DFT results

## BaRhBiO6 (P312)
DFT (LDA) results
remark: doubtful: it includes the strain energy of another functional's geometry
formation enthalpy: -1.57 eV per atom

## W2S3Se (P2_1/m), 2D sheet, 1L
PET-MAD-S 1.6+D3(BJ) (machine-learned potential) results
cleavage energy Ecl: 0.46 J m-2

## TiTa3Mn8 (P3m1)
DFT (PBEsol) results
electronic DOS in a window of about ±0.4 eV centered on the Fermi energy: 1.397 states/eV per atom
spin polarisation of the electronic states near the Fermi level: 0.30 %
maximum local spin moment: 0.159 μ_B

## Mo2V2S7Se (P1)
optB86b-vdW results
electronic DOS in a window of about ±0.4 eV centered on the Fermi energy: 0.567 states/eV per atom

## Ta2VCr (P4/mmm)
LDA (VWN) results
electronic DOS in a window of about ±0.4 eV centered on the Fermi energy: 1.335 states/eV per atom

## Hg2ZnTe3 (010) (Cc), 20.3-Å-thick slab
Stillinger-Weber (force field) results
specific surface energy: 0.55 J m-2

## VRuAg2 (101) (P4/nmm), 8.6-Å-thick slab
DFT (r2SCAN) results
mean nearest-neighbour (NN) spacing: 2.600 angstrom
extent of the slab's atomic coordinates along the surface normal: 8.153 angstrom
shortest nearest-neighbor distance: 2.241 angstrom

## Nb2WSi2 (100) (P4/mbm), 13.1-Å-thick slab
DFT (PBEsol) results
vacuum work function: 4.47 eV

## V2Pt3 (I4/mmm), neutral B interstitial, 25-atom cell
HSE12s results
electronic DOS in a window of about ±0.4 eV centered on the Fermi energy: 0.530 states/eV per atom

## CuFe2S3 (Pnma)
HSE03 results
remark: doubtful: it relaxed to a cell whose proportions differ from the given one's by over 8%
electronic DOS in a window of about ±0.4 eV centered on the Fermi energy: 0.339 states/eV per atom

## CsK2Sb (Fm-3m), (110) surface, 9.1 Å film
hybrid DFT (HSE06) results
specific surface energy: 0.28 J m-2

## Rb2PdO2 (Cmc21), (010) surface, 22.3 Å film
DFT (r2SCAN) results
conduction band minimum below the vacuum level: 1.26 eV

## SnAu, (110)-oriented film, ≈15-Å-thick layer
sX-LDA results
theoretical band gap: 0.00 eV

## LaRhNiAl2 (100) (P4/nmm), 6.4-Å-thick slab
BEEF-vdW results
vacuum work function: 3.92 eV

## ScNiAl4 (P21/m)
hybrid DFT (HSE06) results
electronic DOS in a window of about ±0.4 eV centered on the Fermi energy: 0.252 states/eV per atom

## BaBi2O6 (10-11) (P-31m), 11.1-Å-thick slab
SevenNet-0+D3(BJ) (machine-learned potential) results
specific surface energy: 0.77 J m-2

## SrRhNiGa2 (I-4m2)
hybrid DFT (HSE06) results
remark: doubtful: it includes the strain energy of another functional's geometry
formation enthalpy: -0.60 eV per atom

## In5GaP5As (P3m1), P-site Ge (GeP) (site 4 of 5), substituted fraction x = 1/20
hybrid DFT (HSE06) results
remark: doubtful: it includes the strain energy of another functional's geometry
substitution energy: 1.72 eV

## Ni6ZnSn (P-6m2)
DFT (LDA) results
electronic DOS in a window of about ±0.4 eV centered on the Fermi energy: 1.189 states/eV per atom
spin polarisation of the electronic states near the Fermi level: -15.34 %
maximum local spin moment: 0.161 μ_B

## ZrTiAu2In4 (Cmmm)
vdW-DF2 results
remark: doubtful: it includes the strain energy of another functional's geometry
TiAuIn2–ZrAuIn2 mixing energy (P4/mmm endmembers as reference): 2.928 meV/atom

## RbHgBiBr6 (11-20) (P312), 14.6-Å-thick slab
DFT (r2SCAN) results
remark: doubtful: the cells may differ in a second way, such as a distortion that only some of them made, so their differences needn't come from the stated change
specific surface energy: 0.08 J m-2

## InGa3AlSb5 (010) (Cm), 6.6-Å-thick slab
hybrid DFT (HSE06) results
conduction band minimum below the vacuum level: 4.43 eV

## scheelite-type LiBiF4, F-site S (SF), substituted fraction x = 1/16
r²SCAN+D4 results
theoretical maximum gap around the Fermi energy: 3.115 eV
theoretical ε(lowest unoccupied) − ε(highest occupied): 1.017 eV

## Zn3SeTe2 (P63mc), (10-10) surface, 7.2 Å film
DFT (PBEsol) results
theoretical smallest direct gap: 1.489 eV